Calculated properties

* InGaZnO<sub>4</sub> quenched into the amorphous state at 3 K ps⁻¹, O atom (bonded to 2 In, 1 Ga and 1 Zn; 3.27 Å from the defect) at interstitial H (charge +1; as a hydroxyl; nearest metals Ga at 2.5 Å, Ga at 2.6 Å, In at 2.6 Å, In at 2.7 Å and In at 2.7 Å): HSE06 on r²SCAN geometries (remark: such values missed their lab check; a learned potential made the glass) ¹⁷O QCC (C_Q) 2.55 MHz
* amorphous In-Ga-Zn oxide (In:Ga:Zn = 1:3:2), O atom (bonded to 2 Ga and 1 Zn at 1.84 to 1.97 Å) (the lower in coupling of 2 such), defect-free, quenched sample 3: LAK on r²SCAN geometries (remark: such values missed their lab check; a learned potential made the glass) ¹⁷O QCC (C_Q) 4.13 MHz
* amorphous phase of In-Ga-Zn-O with 1:3:6 cation stoichiometry, O atom (bonded to 1 Ga and 3 Zn; 2.65 Å from the defect) at interstitial H (charge -1; as H on metal; nearest metals Zn at 1.7 Å, Zn at 1.7 Å, Ga at 2.6 Å, Zn at 2.7 Å and Ga at 3.0 Å): r2SCAN (remark: such values missed their lab check; a learned potential made the glass; usually not the lowest form at this charge) ¹⁷O QCC (C_Q) -3.26 MHz, quadrupolar asymmetry parameter η<sub>Q</sub> 0.78
* amorphous phase of In-Ga-Zn-O with 1:2:1 cation stoichiometry, O atom (bonded to 3 Ga and 1 Zn at 1.87 to 2.15 Å), pristine structure from quench run 3: LAK on r²SCAN geometries (remark: such values missed their lab check; a learned potential made the glass) ¹⁷O QCC (C_Q) 3.36 MHz
* amorphous phase of In-Ga-Zn-O with 2:1:1 cation stoichiometry, O atom (bonded to 2 Ga and 1 Zn; 2.72 Å from the defect) at an O vacancy holding one H (charge +1; as H on metal; the missing O was bonded to 2 In and 2 Zn; nearest metals Zn at 1.8 Å, Zn at 2.0 Å, In at 2.3 Å, In at 2.6 Å and Ga at 3.4 Å): LAK on r²SCAN geometries (remark: such values missed their lab check; a learned potential made the glass) ¹⁷O QCC (C_Q) 3.96 MHz
* amorphous phase of In-Ga-Zn-O with 2:2:1 cation stoichiometry, O atom (of a hydroxyl; neighbours Zn at 1.99 Å (which has 4 O), In at 2.12 Å (6 O), In at 2.55 Å (6 O); H at 0.985 Å; 0.98 Å from the defect) at interstitial H (charge +1; as a hydroxyl; nearest metals Zn at 2.5 Å, Zn at 2.7 Å, Ga at 2.8 Å, In at 2.8 Å and In at 2.9 Å): HSE06 on r²SCAN geometries (remark: such values missed their lab check; a learned potential made the glass) ¹⁷O QCC (C_Q) -5.54 MHz, quadrupolar asymmetry parameter η<sub>Q</sub> 0.51
* amorphous In-Zn oxide (In:Zn = 1:5), O atom (bonded to 1 In and 3 Zn; 2.74 Å from the defect) at interstitial H (charge -1; as a hydroxyl; nearest metals Zn at 2.4 Å, Zn at 2.5 Å, In at 2.6 Å, Zn at 2.7 Å and In at 2.9 Å): r2SCAN (remark: such values missed their lab check; a learned potential made the glass; it may ionize in a larger cell; metals trap two of the electrons, and in HSE06 such forms are almost never as stable as charge +1) ¹⁷O QCC (C_Q) 2.33 MHz, quadrupolar asymmetry parameter η<sub>Q</sub> 0.63
* a-InGaO (In:Ga = 2:1), O atom (bonded to 4 In at 2.12 to 2.30 Å), pristine structure from quench run 2: r2SCAN (remark: such values missed their lab check; a learned potential made the glass) ¹⁷O QCC (C_Q) -2.02 MHz, quadrupolar asymmetry parameter η<sub>Q</sub> 0.83
* amorphous phase of In-Ga-Zn-O with 2:1:2 cation stoichiometry, O atom (bonded to 2 In, 1 Ga and 1 Zn; 2.89 Å from the defect) at an O vacancy holding two H (charge +2; as one H on metal and a hydroxyl; the missing O was bonded to 3 In and 1 Ga; nearest metals Ga at 1.8 Å, In at 2.3 Å, In at 2.5 Å, In at 2.5 Å and Ga at 3.6 Å): r2SCAN (remark: such values missed their lab check; a learned potential made the glass) ¹⁷O QCC (C_Q) 2.97 MHz, quadrupolar asymmetry parameter η<sub>Q</sub> 0.50
* amorphous In-Ga-Zn oxide (In:Ga:Zn = 2:3:1), O atom (bonded to 2 In and 1 Ga; 2.55 Å from the defect) at an O vacancy holding one H (charge -1; as H on metal; the missing O was bonded to 1 In and 2 Ga; nearest metals Ga at 2.0 Å, In at 2.1 Å, Ga at 2.2 Å, Ga at 2.6 Å and Ga at 3.4 Å): HSE06 on r²SCAN geometries (remark: such values missed their lab check; a learned potential made the glass; it may ionize in a larger cell; metals trap two of the electrons, and in HSE06 such forms are almost never as stable as charge +1) ¹⁷O QCC (C_Q) 5.23 MHz
* amorphous phase of In-Ga-Zn-O with 4:2:3 cation stoichiometry, O atom (bonded to 1 In, 2 Ga and 1 Zn at 1.91 to 2.31 Å), pristine structure from quench run 3: LAK on r²SCAN geometries (remark: such values missed their lab check; a learned potential made the glass; the sign means little, as η is near 1) ¹⁷O QCC (C_Q) 2.01 MHz
* amorphous phase of In-Ga-Zn-O with 5:1:6 cation stoichiometry, O atom (of a hydroxyl; neighbours Zn at 2.03 Å (which has 6 O), In at 2.16 Å (5 O); H at 0.968 Å; 0.97 Å from the defect) at interstitial H (charge -1; as a hydroxyl; nearest metals Zn at 2.5 Å, In at 2.6 Å, In at 2.6 Å, Ga at 2.7 Å and Zn at 2.9 Å): r2SCAN (remark: such values missed their lab check; a learned potential made the glass; it may ionize in a larger cell; metals trap two of the electrons, and in HSE06 such forms are almost never as stable as charge +1) ¹⁷O QCC (C_Q) -6.66 MHz, quadrupolar asymmetry parameter η<sub>Q</sub> 0.43
* amorphous In-Ga-Zn oxide (In:Ga:Zn = 3:1:1), O atom (bonded to 2 In and 2 Zn; 3.57 Å from the defect) at an O vacancy (charge 0; the missing O was bonded to 2 In and 1 Zn; nearest metals In at 1.3 Å, In at 2.2 Å, Zn at 2.8 Å, Ga at 3.2 Å and In at 3.5 Å): LAK on r²SCAN geometries (remark: such values missed their lab check; a learned potential made the glass; includes a lasting rearrangement of the glass) ¹⁷O QCC (C_Q) 2.23 MHz
* amorphous phase of In-Ga-Zn-O with 5:1:3 cation stoichiometry, O atom (bonded to 2 In and 2 Zn; 3.26 Å from the defect) at an O vacancy holding two H (charge 0; as two H on metals; the missing O was bonded to 2 In and 1 Zn; nearest metals In at 2.1 Å, In at 2.1 Å, Zn at 2.2 Å, In at 3.2 Å and Zn at 3.2 Å): HSE06 on r²SCAN geometries (remark: such values missed their lab check; a learned potential made the glass) ¹⁷O QCC (C_Q) 5.49 MHz
* In<sub>2</sub>O<sub>3</sub> in the amorphous phase, O atom (bonded to 4 In; to 3 In without the defect; 2.83 Å from the defect) at an O vacancy holding one H (charge -1; as H on metal; the missing O was bonded to 3 In; nearest metals In at 2.1 Å, In at 2.4 Å, In at 2.5 Å, In at 3.2 Å and In at 3.6 Å): r2SCAN (remark: such values missed their lab check; a learned potential made the glass; it may ionize in a larger cell; metals trap two of the electrons, and in HSE06 such forms are almost never as stable as charge +1; includes a lasting rearrangement of the glass) ¹⁷O QCC (C_Q) 3.38 MHz, quadrupolar asymmetry parameter η<sub>Q</sub> 0.57
* amorphous phase of In-Ga-Zn-O with 1:1:2 cation stoichiometry, O atom (bonded to 1 Ga and 2 Zn; 3.13 Å from the defect) at interstitial H (charge -1; as a hydroxyl; nearest metals Zn at 2.6 Å, Zn at 2.6 Å, Ga at 2.6 Å, Ga at 2.6 Å and In at 2.9 Å): HSE06 on r²SCAN geometries (remark: such values missed their lab check; a learned potential made the glass; metals trap two of the electrons, and in HSE06 such forms are almost never as stable as charge +1; includes a lasting rearrangement of the glass) ¹⁷O QCC (C_Q) 5.14 MHz